DFT results

crystal, symmetry, functional, remark, ΔH_mix relative to LaOs2Ga2C (P4/mmm) and LaOs2Cu2C (P4/mmm) [meV atom⁻¹]
La2Os4GaCu3C2, #107, DFT (PBEsol), doubtful: the cell and its end members may not have kept one structure, -32.40